Simulation summary

We ran optB88-vdW//rev-vdW-DF2 on cyclo[CH₂CH₂CH₂CHCH](ads) on Mo₅Si₃(110), Si-terminated (remark: the same calculation in rev-vdW-DF2 missed its lab check on binding energies) and found that its harmonic Gibbs free energy of adsorption at 10 Pa and 200 °C is -0.15 eV, its harmonic Gibbs free energy of adsorption at 10 Pa and 300 °C is 0.13 eV and its harmonic Gibbs free energy of adsorption at 10 Pa and 400 °C is 0.41 eV.
We ran optB88-vdW//rev-vdW-DF2 on Al(CH₃)Cl₂ adsorbed on the Rh (211) facet (remark: the same calculation in rev-vdW-DF2 missed its lab check on binding energies; some starts fell apart, so it may be short-lived) and found that its harmonic Gibbs free energy of adsorption at 10 Pa and 200 °C is -1.32 eV, its harmonic Gibbs free energy of adsorption at 10 Pa and 300 °C is -1.05 eV and its harmonic Gibbs free energy of adsorption at 10 Pa and 400 °C is -0.78 eV.